DFT results

| compound | space group | observed | functional | remark | result |
|---|---|---|---|---|---|
| CaTiO3 | P4mm | CaTiO3 (orthorhombic perovskite, Pnma): band gap = 3.46 eV | PBEsol | doubtful: it relaxed to a cell whose proportions differ from the given one's by over 8% | calculated band gap 2.20 eV |
| tetragonal MgCd2Te3 | I-4m2, no. 119 | - | rSCAN | doubtful: it includes the strain energy of another functional's geometry | energy of formation -0.72 eV per atom |